Q: What does optB86b-vdW give for Hf2SnSe6 (space group C2/m) (remark: doubtful: it includes the strain energy of another functional's geometry)?
A: The formation energy is -1.0 eV per atom.

Task: estimate the rMS-RPBEl result for Sn2TiS4Te2 (space group C2/m) (remark: doubtful: it includes the strain energy of another functional's geometry).
Answer: formation energy -0.4 eV per atom

Task: estimate the optB88-vdW result for Ba2ZnNSb (space group P2_1/m) (remark: doubtful: it includes the strain energy of another functional's geometry).
Answer: formation energy -0.9 eV per atom

Q: What does r²SCAN+rVV10 give for intermetallic Ta2Nb2Ru (space group I4/mmm)?
A: The formation energy is -0.3 eV per atom.

Q: What does r2SCAN give for intermetallic Ba5Ca (space group P-62m)?
A: The formation energy is 0.0 eV per atom.

Q: What does r2SCAN give for intermetallic Ba2ZnBi2 (space group Cmc2_1)?
A: The formation energy is -0.9 eV per atom.

Q: What does PBEsol give for Zr3TiW2Si4 (zirconium titanium tungsten silicide) (space group Amm2)?
A: The formation energy is -0.8 eV per atom.

Task: estimate the r2SCAN result for Al2In2PAsSb2 (space group Amm2).
Answer: formation energy -0.3 eV per atom

Q: What does r2SCAN give for Ti3Ir2Zn3 (space group P-62m)?
A: The formation energy is -0.6 eV per atom.

Task: estimate the vdW-DF3-opt1 result for ordered SrS0.25Se0.75 (space group P2/c) (remark: doubtful: it includes the strain energy of another functional's geometry).
Answer: formation energy -2.2 eV per atom

Q: What does r2SCAN give for intermetallic MgV2Rh3 (space group P4/mmm)?
A: The formation energy is -0.4 eV per atom.

Q: What does HSE06 give for CaIr2B2 (space group Fddd) (remark: doubtful: it includes the strain energy of another functional's geometry)?
A: The formation energy is -0.8 eV per atom.

Q: What does rVV10 give for HfSnPtSe6 (hafnium tin platinum selenide) (space group R3)?
A: The formation energy is -0.6 eV per atom.

Task: estimate the MS-PBEl result for BaHfV2O8 (barium hafnium vanadium oxide) (space group P-3m1).
Answer: formation energy -2.9 eV per atom

Task: estimate the LDA result for intermetallic MgLaGa2Al (space group I-4m2) (remark: doubtful: it includes the strain energy of another functional's geometry).
Answer: formation energy -0.5 eV per atom

Task: estimate the HSE06 result for Ga2S2Te (space group Cc).
Answer: formation energy -0.6 eV per atom

Q: What does r2SCAN give for Ga2Al3BSb2As4 (space group Cm)?
A: The formation energy is -0.2 eV per atom.

Q: What does PBEsol give for Ca2LaYGa4Si2Ge2 (space group C2/m)?
A: The formation energy is -0.6 eV per atom.

Q: What does MACE-MPA-0 (machine-learned potential) give for Y6Ga2SeS11 (space group Cm)?
A: The formation energy is -1.7 eV per atom.

Task: estimate the WC result for Mn4GaAl5 (space group C2/m) (remark: doubtful: it includes the strain energy of another functional's geometry).
Answer: formation energy -0.2 eV per atom

Task: estimate the r2SCAN result for In2Al3Ga3P6Sb2 (space group Cm).
Answer: formation energy -0.4 eV per atom

Q: What does BEEF-vdW give for Ti3Cu2O (titanium copper oxide) (space group P4_132) (remark: doubtful: it includes the strain energy of another functional's geometry)?
A: The formation energy is -0.9 eV per atom.

Task: estimate the PET-MAD-S 1.6 (machine-learned potential) result for intermetallic Pd5Ag3 (space group Fmmm).
Answer: formation energy 0.0 eV per atom

Task: estimate the rMS-RPBEl result for intermetallic Ti2Rh3 (space group I4/mmm) (remark: doubtful: it includes the strain energy of another functional's geometry).
Answer: formation energy -0.7 eV per atom